Computed values

At the LDA level, a neutral native O interstitial (O_i) in VTiO4 (space group Pc) (36-atom cell, from the pure elements) (remark: doubtful: it includes the strain energy of another functional's geometry) shows a defect formation energy of 0.97 eV.
At the revTPSS level, the neutral Si vacancy (VSi) in ordered Ge0.5Si0.5O2 (space group P21/c) (36-atom cell, from the pure elements) (remark: doubtful: it includes the strain energy of another functional's geometry) shows a defect formation energy of 14.70 eV.
According to rev-vdW-DF2, a neutral Y vacancy in M'-YTaO4 (space group P2/c) (24-atom cell, from the pure elements) (remark: doubtful: it includes the strain energy of another functional's geometry) has a defect formation energy of 14.97 eV.
According to PBEsol, the neutral Zn vacancy (VZn) (site 2 of 3) in Zn5MgSe6 (space group Pmm2) (24-atom cell, from the pure elements) has a defect formation energy of 3.32 eV.
According to PET-MAD-S 1.6 (machine-learned potential), neutral Se on the S site (SeS) in MoNbSSe3 (space group P3m1) (24-atom cell, from the pure elements) (remark: doubtful: it includes the strain energy of another functional's geometry) has a defect formation energy of 0.51 eV.
According to PET-MAD-S 1.6 (machine-learned potential), the neutral Pt vacancy (VPt) in Cu4Pt (space group Immm) (35-atom cell, Cu-rich) has a defect formation energy of 1.09 eV.
At the PET-MAD-S 1.6 (machine-learned potential) level, a neutral native Se interstitial (Se_i) in Cd3SSeTe (space group P3m1) (24-atom cell, from the pure elements) shows a defect formation energy of 1.30 eV.
According to PBEsol, a neutral native Y interstitial (Y_i) in YNaAsBr (space group P4/mmm) (32-atom cell, from the pure elements) has a defect formation energy of 2.29 eV.
At the r²SCAN level, the neutral H vacancy (VH) in ordered Rb1.5K0.5HF (space group I4/mmm) (32-atom cell, from the pure elements) shows a defect formation energy of 1.14 eV.
According to MACE-MPA-0 (machine-learned potential), neutral Cu on the Sn site (CuSn) in stannite CZTSe (32-atom cell, from the pure elements) has a defect formation energy of 1.13 eV.
According to PBE, the neutral Mn vacancy (VMn) in PtMnSb (space group F-43m) (24-atom cell, from the pure elements) has a defect formation energy of 0.86 eV.
At the PBEsol level, neutral Al on the Si site (AlSi) in AlTi5SiC3 (space group R3m) (40-atom cell, from the pure elements) shows a defect formation energy of 0.60 eV.
According to r²SCAN, a neutral H interstitial defect (H_i) in ordered In2Te2.5S0.5 (space group Cm) (30-atom cell, from the pure elements) (remark: doubtful) has a defect formation energy of 0.53 eV.
At the rev-vdW-DF2 level, a neutral Pb vacancy in α-PbO (space group P4/nmm) (32-atom cell, Pb-rich) (remark: doubtful) shows a defect formation energy of 4.15 eV.
At the PBE level, the neutral C vacancy (VC) (site 2 of 2) in Al2Hf5C3 (space group R-3m) (30-atom cell, from the pure elements) (remark: doubtful) shows a defect formation energy of 3.32 eV.
According to r²SCAN, neutral Cd on the Te site (CdTe) (next to 1 Cd, 1 Pb and 4 Sn) in Sn3CdPb2Te6 (space group P4/mmm) (24-atom cell, from the pure elements) (remark: doubtful: it includes the strain energy of another functional's geometry) has a defect formation energy of 1.48 eV.
According to PBEsol, neutral Ga on the Al site (GaAl) (site 2 of 2) in AlGaInN3 (space group P3m1) (36-atom cell, from the pure elements) has a defect formation energy of 1.67 eV.
At the LDA level, the neutral O vacancy (VO) (next to 1 Al and 1 Ta) in Ba2AlTaO6 (barium aluminum tantalate) (space group P4/mmm) (40-atom cell, from the pure elements) (remark: doubtful: it includes the strain energy of another functional's geometry) shows a defect formation energy of 6.57 eV.
At the vdW-DF-cx level, a neutral Li interstitial defect (Li_i) in Ga2S2Te (space group I41md) (30-atom cell, from the pure elements) (remark: doubtful: it includes the strain energy of another functional's geometry) shows a defect formation energy of -0.40 eV.
At the PET-OMat-S (machine-learned potential) level, the neutral Mg vacancy (VMg) in Cd2MgPAs (space group P3m1) (30-atom cell, from the pure elements) shows a defect formation energy of 1.75 eV.
At the PET-OMat-S (machine-learned potential) level, the neutral N vacancy (VN) (next to 1 B) in AlBN2 (space group R3m) (28-atom cell, from the pure elements) shows a defect formation energy of 3.44 eV.
At the PET-MAD-S 1.6 (machine-learned potential) level, the neutral Ag vacancy (VAg) (site 3 of 3) in Ag2Mg (space group C2/m) (36-atom cell, Ag-rich) shows a defect formation energy of 0.78 eV.
At the LDA level, the neutral O vacancy (VO) in double perovskite OsLiBa2O6 (30-atom cell, from the pure elements) shows a defect formation energy of 3.69 eV.
At the r²SCAN level, the neutral La vacancy (VLa) in Zr2LaNaO6 (space group Imm2) (40-atom cell, from the pure elements) shows a defect formation energy of 12.82 eV.
According to PBEsol, the neutral Si vacancy (VSi) in SnSi2Ge3 (space group I-4m2) (30-atom cell, from the pure elements) has a defect formation energy of 2.13 eV.
According to PET-MAD-S 1.6 (machine-learned potential), a neutral native Nb interstitial (Nb_i) in gamma-pentaniobium trisilicide (32-atom cell, Si-rich) has a defect formation energy of 3.74 eV.
At the revPBE+D3(BJ) level, the neutral N vacancy (VN) (site 4 of 6) in Al5GaN6 (space group Cm) (24-atom cell, from the pure elements) (remark: doubtful: it includes the strain energy of another functional's geometry) shows a defect formation energy of 4.70 eV.
According to LDA, the neutral In vacancy (VIn) in ordered CuIn0.5Ga0.5Te2 (space group I-4) (32-atom cell, from the pure elements) (remark: doubtful: it includes the strain energy of another functional's geometry) has a defect formation energy of 1.91 eV.
At the PBEsol level, the neutral N vacancy (VN) (next to 2 W and 3 Zr) in WZrN2 (space group P-6m2) (32-atom cell, from the pure elements) shows a defect formation energy of 1.77 eV.
According to PET-OMAD-S (machine-learned potential), a neutral Se vacancy in PdSe2 (space group Pbca) (24-atom cell, Se-rich) (remark: doubtful: it includes the strain energy of another functional's geometry) has a defect formation energy of 1.29 eV.
According to MACE-MPA-0 (machine-learned potential), the neutral Ag vacancy (VAg) in Ag2Sr (space group Imma) (24-atom cell, Ag-rich) has a defect formation energy of 0.73 eV.
According to SevenNet-0+D3(BJ) (machine-learned potential), the neutral Se vacancy (VSe) (next to 4 Cd) in ordered Cd0.6Hg0.4S0.6Se0.4 (space group R3m) (40-atom cell, from the pure elements) has a defect formation energy of 2.49 eV.